The neutral gallium vacancy (next to 3 N) in Ga₃Al₅N₄P₄ (Pm) (relative to the pure elements, supercell of 32 atoms) was studied in SevenNet-l3i5+D3(BJ) (machine-learned potential) (remark: doubtful: it relaxed to a cell whose proportions differ from the given one's by over 8%), where its formation enthalpy equals 2.36 eV. Within r²SCAN, the neutral aluminum vacancy (9-fold site) in FeAl₃Si₂ (I4cm) (relative to the pure elements, supercell of 24 atoms) is found to have a formation enthalpy of 1.20 eV. Within PBEsol, neutral antisite zinc on the magnesium sublattice (next to 8 Au and 4 Zn) in Mg₂PdAu₄Zn (P4/mmm) (relative to the pure elements, supercell of 32 atoms) is found to have a formation enthalpy of 0.72 eV. The neutral rhodium vacancy (site 1 of 4) in SrLa₃Rh₈ (R3m) (relative to the pure elements, supercell of 36 atoms) was studied in HSE06 (remark: doubtful: it includes the strain energy of another functional's geometry), where its formation enthalpy equals 1.88 eV. The neutral germanium vacancy (site 2 of 7) in Sn₂Ge₇C₃ (Cm) (relative to the pure elements, supercell of 48 atoms) was studied in BEEF-vdW (remark: doubtful: it includes the strain energy of another functional's geometry), where its formation enthalpy equals 1.26 eV. Within TM, neutral antisite vanadium on the scandium sublattice in ScVF₆ (Fm3̄m) (relative to the pure elements, supercell of 32 atoms) (remark: doubtful: it includes the strain energy of another functional's geometry) is found to have a formation enthalpy of 3.98 eV. The neutral platinum vacancy (site 3 of 4) in Pt₄CuAl₇ (R3m) (relative to the pure elements, supercell of 48 atoms) was studied in PBEsol, where its formation enthalpy equals 3.26 eV. The neutral titanium vacancy in HfTiGe (P31m) (relative to the pure elements, supercell of 27 atoms) was studied in PET-MAD-S 1.6 (machine-learned potential), where its formation enthalpy equals 2.16 eV. Within HSE06, neutral antisite rhodium on the indium sublattice in Zr₂Rh₂In (P4/mbm) (relative to the pure elements, supercell of 30 atoms) (remark: doubtful: it includes the strain energy of another functional's geometry) is found to have a formation enthalpy of 0.24 eV. Within PET-OMAD-S (machine-learned potential), neutral carbon in an interstitial position in Ru₅Rh (R32) (24-site supercell, μ_Ru at the Ru-rich limit) is found to have a formation enthalpy of 2.09 eV. Within MACE-MPA-0 (machine-learned potential), a neutral O interstitial in Hf5Zr3N2 (C2/c) (40-atom cell, from the pure elements) is found to have a formation enthalpy of -5.10 eV. Neutral antisite aluminum on the nickel sublattice in CaNi₃Al₂ (P6/mmm) (relative to the pure elements, supercell of 36 atoms) was studied in PBEsol, where its formation enthalpy equals 0.67 eV. Within PBEsol, neutral antisite cadmium on the ytterbium sublattice (14-fold site) in Yb₅Cu₂Cd (I4/mcm) (relative to the pure elements, supercell of 32 atoms) is found to have a formation enthalpy of -0.07 eV. Within PBEsol, the neutral tellurium vacancy (next to 3 Cd and 1 Hg) in Cd₃Hg₂Te₅ (Cm) (relative to the pure elements, supercell of 30 atoms) is found to have a formation enthalpy of 1.89 eV. Within r2SCAN+D4, a neutral native indium interstitial in In₆GaAs₆Sb (P1) (relative to the pure elements, supercell of 28 atoms) (remark: doubtful) is found to have a formation enthalpy of 2.40 eV. Within r²SCAN, the neutral iridium vacancy (site 2 of 3) in La₂Ir₄CoAs₃ (P4̄m2) (relative to the pure elements, supercell of 30 atoms) is found to have a formation enthalpy of 0.55 eV.